Computed values

With DD-PBE0, we obtain for substitutional Cl at the O site in a-InGaZnO with In:Ga:Zn = 2:1:1 (O site, d(O–Ga) = 1.86, 1.88 Å, d(O–Zn) = 2.10 Å and d(O–In) = 2.14 Å in the defect-free cell) (remark: a learned potential made the glass; not checked against measurements; one site in one model) an energy change on filling the oxygen vacancy from ½Cl2 (charge 0 before and +1 after, Fermi level at the conduction band edge, negative if favourable) of -1.04 eV and an energy change on filling the oxygen vacancy from ½Cl2 (charge +2 before and +1 after, Fermi level at the conduction band edge, negative if favourable) of -1.97 eV.
With RPBE on r2SCAN+rVV10 geometries, we obtain for one Mn atom on free-standing monolayer 1H-MoSe2 with one Mo vacancy (remark: the same calculation in r2SCAN+rVV10 missed its lab check) a −ΔE_ads at the most stable site, relative to the free atom of 7.43 eV and an energy change from an adatom on the pristine sheet to the most stable site of -7.26 eV.
With DD-RSH-CAM, we obtain for Br on S's site in 2H-WS2 (P63/mmc) a r_min(Br–W), charge state q = +1 of 2.56 Å, an off-center displacement of Br (charge state +1) of 0.22 Å, a r_min(Br–W), charge state q = 0 of 2.59 Å and an off-center displacement of Br (charge state 0) of 0.33 Å.
Calculations on a substitutional Al impurity at the Hf site in monoclinic hafnium(IV) oxide (No. 14) (charge +1, spin 1, about C1 symmetry, nucleus: O with 1 Al at 2.10 Å and 2 Hf at 2.25 to 2.36 Å, with the most spin) with HSE (remark: a lower, rearranged state exists) yield a p-orbital spin population in the atom's PAW sphere of 0.717 electrons.